When Zr8In2C3N3 (P-3m1) is calculated with hybrid DFT (HSE06), the density of states within about 0.4 eV of the Fermi level is 0.206 states/eV per atom.
When gallium substituting for indium (GaIn) (8-fold site) in La3Zn8In3 (#12) (1 in 6) is calculated with r2SCAN+SOC, the density of states within about 0.4 eV of the Fermi level is 0.480 states/eV per atom.
We ran DFT (r2SCAN) on Ta2IrGa3 (#194) (remark: doubtful: the average over energy may be far from the value at the Fermi level itself, and can even change the other way) and found that its density of states within about 0.4 eV of the Fermi level is 0.468 states/eV per atom.
We ran DFT (LDA) on Hf2ZnC (#166) and found that its density of states within about 0.4 eV of the Fermi level is 0.410 states/eV per atom.
We ran r2SCAN+rVV10 on platinum substituting for palladium (PtPd) in ScPdAg (#107) (1 in 9) and found that its density of states within about 0.4 eV of the Fermi level is 0.510 states/eV per atom.
We ran HSEsol on TaSe2 (R-3m) and found that its density of states within about 0.4 eV of the Fermi level is 0.397 states/eV per atom.
When Ag substituting for Rh (next to 3 Ir and 9 Rh) in IrRh4 (R-3m) (1 in 28) is calculated with DFT (r2SCAN), the density of states within about 0.4 eV of the Fermi level is 1.248 states/eV per atom.
We ran DFT (r2SCAN) on SrLa2Bi9 (#123) and found that its density of states within about 0.4 eV of the Fermi level is 0.516 states/eV per atom.